Computed values

| Formula | Functional | Remark | Hopping diffusion barrier in the easiest direction [eV] |
|---|---|---|---|
| a single Ag adatom on Si(111), with one Cl on each top Si atom | HSE06//r²SCAN+rVV10 | the same calculation in r2SCAN+rVV10 missed its lab check on barriers; the program warned about an electronic state | 0.145 |
| Cr on 1L 1T-SnS2 (one adsorbed atom) | DFT (PBEsol) | the same calculation in r2SCAN+rVV10 missed its lab check on barriers; a closer site of lower spin may have been missed; the program warned about an electronic state | 1.296 |